Calculated properties

| Compound | Space group | System | Method | Result |
|---|---|---|---|---|
| YbPdTl | P31m, no. 157 | Ga atom occupying a Tl lattice site (GaTl), substituted fraction x = 1/9 | LDA | density of electronic states g(E) within roughly 0.4 eV on either side of the Fermi level 0.440 states/eV per atom |
| Ca2Au3Ag | Fmmm, no. 69 | - | vdW-DF | density of electronic states g(E) within roughly 0.4 eV on either side of the Fermi level 0.347 states/eV per atom |
| GaB2As2Sb | Cm, no. 8 | - | HSE06 | density of electronic states g(E) within roughly 0.4 eV on either side of the Fermi level 0.043 states/eV per atom |
| Nb3Te | Pm-3n, no. 223 | - | PBEsol | density of electronic states g(E) within roughly 0.4 eV on either side of the Fermi level 0.510 states/eV per atom; GH 95.70 GPa; E_Hill 244.5 GPa; single-crystal elastic constant C11 329.8 GPa; single-crystal elastic constant C12 109.5 GPa; single-crystal elastic constant C44 87.12 GPa |